Simulation summary

BaSiSb2O8 (C2/m) | LDA (remark: doubtful: it includes the strain energy of another functional's geometry) | formation energy -2.10 eV/atom
W2Mo2Se3Te5 (Cm) | r2SCAN+rVV10 (remark: doubtful) | electron effective mass 0.54 m_e
Bi4Ti3O12 (I4/mmm) | r2SCAN | median energy of the optical transitions 6.021 eV
ZnNiPd$_6$ (P4/mmm) | optPBE-vdW | density of states within about 0.2 eV of the Fermi level 1.504 states/eV per atom | spin polarisation near the Fermi level -26.98 % | largest spin moment on one atom 0.438 μB
In3GaN4 (R-3m), at 5 GPa | HSE06 | volume 11.4 Å³/atom
Ca$_2$OsBiO$_6$ (R$\bar{3}$), -1% biaxial strain in the (0001) plane | HSE06 | calculated band gap 1.65 eV
PtMoS$_4$ (C2/m) | r2SCAN | density of states within about 0.2 eV of the Fermi level 0.504 states/eV per atom
Cd$_2$LaRh (Cmcm), +1% uniaxial strain along [010] | r2SCAN | longest distance from Rh to its first shell of neighbours 3.193 Å | mean transverse strain -0.259 %